Calculated properties

- orthorhombic VCr3B2 (vanadium chromium boride) in Fmm2, #42: LAK (remark: doubtful: it includes the strain energy of another functional's geometry) alloy formation enthalpy from the I4/mcm parent compounds Cr2B and V2B -1.662 meV atom⁻¹